Simulation summary

zircon-type ScAsO<sub>4</sub> | r2SCAN | K<sub>0</sub>: 162 GPa
HfPd6Te (space group P4/mmm) | r2SCAN | K<sub>0</sub>: 155 GPa
MgV6O15 (space group P1) | r2SCAN+U | K<sub>0</sub>: 92 GPa
orthorhombic ZnCrSnSe<sub>4</sub> (space group Imma) | r2SCAN | K<sub>0</sub>: 65 GPa
orthorhombic Au<sub>2</sub>SiTe<sub>3</sub> (space group Imm2) | r2SCAN+rVV10 | K<sub>0</sub>: 60 GPa
half-Heusler DyAuPb | r2SCAN | K<sub>0</sub>: 82 GPa
tetragonal YPd<sub>7</sub>Si<sub>2</sub> (space group I4/mmm) | r2SCAN | K<sub>0</sub>: 158 GPa
tetragonal Ca<sub>2</sub>CuAu<sub>3</sub>Ga<sub>4</sub> (space group P-4m2) | r2SCAN | K<sub>0</sub>: 84 GPa